{"compound": "triclinic Ru2As2TeSe", "space_group": "P-1, no. 2", "system": "on the lattice of Fe2As2TeSe", "method": "revM11", "calculated minimum direct band gap [eV]": 6.611}